r²SCAN on r²SCAN+rVV10 geometries predicts that a Br atom (bonded to 3 Ru of the surface) of adsorbed atomic Br on bare Ru(0001) slab (areal coverage of 0.99 per square nanometer) has a ground-state QTAIM charge of Br of -0.35 e, an atoms-in-molecules (AIM) charge on Br with the core vacancy present and its charge counted of 0.04 e and a screening electrons gained by the adsorbate with the core hole (Bader count, which overstates charge transfer) of 0.61. a mean-field microkinetic model on RPBE//rev-vdW-DF2 (worse than guessing on published processes) predicts that thermal ALD of Al3Ta on Al-terminated Al3Ta(110) from TaCp(CO)4, then AlCl3, then H2 (doses: 10 Pa for 2 s then 100 Pa for 10 s then 100 Pa for 10 s, with 5 s purges) (remark: this model missed its lab check; the model has no sink for the precursor's carbon, so any that stays limits growth; saturation is unsure, as dense layers rebuild the surface; no growth of Al3Ta; that may be false, as this functional puts deposition too far uphill) has a net Al GPC at 100 °C of 0.00 atoms/nm², a net Ta GPC at 100 °C of 0.00 atoms/nm², a net Al GPC at 400 °C of -0.33 atoms/nm² and a net Ta GPC at 400 °C of -0.11 atoms/nm². ωB97M-V//r²SCAN+rVV10 predicts that SnEt4 adsorbed on hydroxylated α-Al2O3(0001), with 15.3 bridging OH per nm² (coverage 0.73 per nm², intact) (remark: not checked against measurements) has an adsorption energy (negative if bound) of -0.84 eV. ωB97X-D3(BJ) predicts that gaseous LaCl2(OiPr) (name: dichloro(isopropoxo)lanthanum) has a ZPVE of 2.716 eV.